Simulation summary

[r2SCAN] monoclinic PbSnRh10 (space group #12), [100] axis strained uniaxially by -2%: lattice constant a = 7.629 Å, unit-cell parameter b = 7.877 Å, cell length c = 6.207 Å, theoretical density = 12.68 g/cm3, average nearest-neighbor distance ⟨dNN⟩ = 2.676 Å, shortest Rh–neighbor distance in the first coordination shell = 2.617 Å
[EAM (force field)] TiTa2W5 (space group I4/mmm) (remark: without LO-TO splitting): highest Γ-point phonon frequency = 288 1/cm
[r2SCAN] Rb2ZnGeTe4 (space group I-42m) (remark: without LO-TO splitting): highest Γ-point phonon frequency = 232 1/cm
[TPSS] trigonal ZnMnBaF6 (space group #149): net spin moment = 0.6 μ_B/atom
[r2SCAN] hexagonal ordered Si0.5Ge0.5 (space group #187): wavenumber of the lowest-lying optical phonon at the Brillouin zone centre (negative if imaginary) = 77.75 1/cm, phonon thermal conductivity κph in the plane normal to c at 300 K = 93.34 W m-1 K-1, lattice thermal conductivity (κxx + κyy + κzz)/3 at 300 K with one isotope per element = 100.9 W m-1 K-1
[PBEsol] trigonal Zn5MgS2Te4 (space group #156): elastic tensor component C13 = 32.15 GPa, elastic tensor component C33 = 102.1 GPa, elastic tensor component C44 = 16.18 GPa, Voigt-Reuss-Hill Poisson ratio ν_VRH = 0.322, longitudinal sound velocity vl (polycrystalline) = 4.021 km s⁻¹, speed of sound (shear waves, polycrystal) = 2.062 km s⁻¹
[PET-OMat-S (machine-learned potential)] tetragonal AgAuBaGe2 (space group #119): V/N = 24 A^3/atom
[r2SCAN] monoclinic MoInO4F (space group #12), at a pressure of 6 GPa (remark: without LO-TO splitting): highest Γ-point phonon frequency = 1009 1/cm
[LDA] Cu2ZrP2 (space group P-3m1): wavenumber of the lowest-lying optical phonon at the Brillouin zone centre (negative if imaginary) = 111.6 1/cm
[PET-OMat-S (machine-learned potential)] In5P4Sb (space group I-4m2): bulk modulus B = 52 GPa
[r2SCAN+D3(BJ)-ATM] cubic SnMgPd (space group #216): V/N = 21 A^3/atom
[MACE-MPA-0 (machine-learned potential)] tetragonal ordered In0.5Al0.5Sb0.25As0.75 (space group #115), [001] axis strained uniaxially by +0.75%: V/N = 28 A^3/atom
[SG4] orthorhombic GaRh2Hf (space group #71): V/N = 15 A^3/atom
[SevenNet-l3i5+D3(BJ) (machine-learned potential)] tetragonal TlAg2PO4 (space group #121), lattice fixed to that of Na2TlPO4 (remark: without LO-TO splitting): highest Γ-point phonon frequency = 930 1/cm
[r2SCAN] rhombohedral ordered Mg0.25Hg0.75Se0.25Te0.75 (space group #160): theoretical density = 6.773 g/cm3, average nearest-neighbor distance ⟨dNN⟩ = 2.723 Å, lattice constant a = 9.089 Å, cell length c = 11.19 Å, average of the 4 shortest interatomic distances from the Mg site = 2.749 Å
[r2SCAN] cubic Al3Ti, +1% (001) biaxial strain, out-of-plane dimension fixed: wavenumber of the lowest-lying optical phonon at the Brillouin zone centre (negative if imaginary) = 260.5 1/cm
[PBEsol] monoclinic ZnBeTeS (space group #8): longitudinal sound velocity vl (polycrystalline) = 4.947 km s⁻¹, speed of sound (shear waves, polycrystal) = 2.789 km s⁻¹, Debye temperature from elastic constants = 338.6 K
[SevenNet-l3i5+D3(BJ) (machine-learned potential)] rhombohedral BiBa2SbO6: ΔHf = -2.2 eV/atom
[CHGNet 0.3.0 (machine-learned potential)] BeZn2S3 (space group P3m1), at 1 GPa: V/N = 18 A^3/atom
[PBEsol+DMFT] orthorhombic AgCo2Zr2 (space group #71), +0.75% isotropic strain within the (001) plane: highest long-lived on-site d-electron moment in the paramagnetic (PM) phase = 0.242 Bohr magnetons, largest equal-time local magnetic moment of any d shell = 1.456 Bohr magnetons, quasiparticle mass renormalisation = 1.293
[SevenNet-0 (machine-learned potential)] K2RhO2F (space group P-3m1) (remark: without LO-TO splitting): highest Γ-point phonon frequency = 409 1/cm
[LDA] triclinic Zn3Pb3Te4Se2 (space group #1) (remark: doubtful: it includes the strain energy of another functional's geometry): excess enthalpy over a mechanical mixture of R3m PbZnSe2 and R3m PbZnTe2 = 3.970 meV per atom
[PET-OMat-S (machine-learned potential)] tetragonal Sn2GaPtBa (space group #107) (remark: without LO-TO splitting): highest Γ-point phonon frequency = 175 1/cm
[N12] cubic IrAsSe (space group #198): highest Γ-point phonon frequency of the simulation cell = 274.2 1/cm
[HSE06] monoclinic ordered Rb0.5Cs0.5IS3 (space group #6): average electron effective mass = 0.52 m0
[sX-LDA] SrPb2Bi (space group P4/mmm), -1.6% biaxial strain in the (110) plane: mean density of states in a window of roughly ±0.2 eV centred on EF = 0.526 states/eV per atom, avg. Fermi velocity vF = 6.241 10⁵ m/s
[BLYP] cubic InBa3O (space group #221), +3% (001) biaxial strain, out-of-plane dimension fixed: mean density of states in a window of roughly ±0.2 eV centred on EF = 1.012 states/eV per atom, average in-plane stress (σxx + σyy)/2 (tensile > 0) = 1.716 GPa
[HSEsol] rhombohedral In4NP3 (space group #160), +3% isotropic strain within the (0001) plane (remark: doubtful: the average over energy may be far from the value at the Fermi level itself, and can even change the other way): mean density of states in a window of roughly ±0.2 eV centred on EF = 0.029 states/eV per atom
[optPBE-vdW] trigonal Pb2SiC (space group #156): mean density of states in a window of roughly ±0.2 eV centred on EF = 0.497 states/eV per atom
[r2SCAN] orthorhombic CaSe2 (space group #63): theoretical density = 4.111 g/cm3, lattice constant a = 5.344 Å, unit-cell parameter b = 11.04 Å, cell length c = 5.422 Å
[LDA+SOC] rhombohedral B12AsP (space group #160): theoretical band-gap energy = 2.5 eV
[PBEsol] monoclinic AlIn5NP5 (space group #8): Hill shear modulus = 34.26 GPa, Young's modulus (Voigt–Reuss–Hill average) = 89.28 GPa, Voigt-Reuss-Hill Poisson ratio ν_VRH = 0.303, calculated Vickers hardness (empirical relation) = 5.173 GPa, longitudinal sound velocity vl (polycrystalline) = 5.078 km s⁻¹, speed of sound (shear waves, polycrystal) = 2.700 km s⁻¹